Simulation summary

At the DFT-HSE06 level, La2GaN3 (No. 15) shows an electron complexity factor (HSE06) of 1.4, a me* (HSE06, lightest direction) of 0.71 mₑ, a maximum eigenvalue of the electron effective mass tensor at the HSE06 level of 1.32 mₑ, a minimum same-k energy spacing from the lowest conduction band to the next near the conduction band minimum in HSE06 of 0.01 eV, an assured electron Fermi-surface complexity factor Nv*K* at the HSE06 level of 1.4 and an assured electron DOS mass mde calculated with the HSE06 hybrid functional of 1.10 mₑ.
According to DFT-HSE06, Ag2CdSiO4 (No. 82) has an electron complexity factor (HSE06) of 1, a me* (HSE06, lightest direction) of 0.35 mₑ, a maximum eigenvalue of the electron effective mass tensor at the HSE06 level of 0.36 mₑ, an assured electron Fermi-surface complexity factor Nv*K* at the HSE06 level of 1 and an assured electron DOS mass mde calculated with the HSE06 hybrid functional of 0.35 mₑ.
At the DFT-HSE06 level, Mg4TeO7 (No. 216) shows an electron complexity factor (HSE06) of 1, a me* (HSE06, lightest direction) of 0.34 mₑ, a maximum eigenvalue of the electron effective mass tensor at the HSE06 level of 0.34 mₑ, an assured electron Fermi-surface complexity factor Nv*K* at the HSE06 level of 1, an assured electron DOS mass mde calculated with the HSE06 hybrid functional of 0.33 mₑ and a minimum direct CB1–CB2 splitting near the CBM (HSE06, up to 5 eV) of 4.93 eV.
At the DFT-HSE06 level, SnSb12O20 (No. 197) shows an electron complexity factor (HSE06) of 1, a me* (HSE06, lightest direction) of 0.63 mₑ, a maximum eigenvalue of the electron effective mass tensor at the HSE06 level of 0.63 mₑ, a minimum same-k energy spacing from the lowest conduction band to the next near the conduction band minimum in HSE06 of 0.20 eV, an assured electron Fermi-surface complexity factor Nv*K* at the HSE06 level of 1 and an assured electron DOS mass mde calculated with the HSE06 hybrid functional of 0.62 mₑ.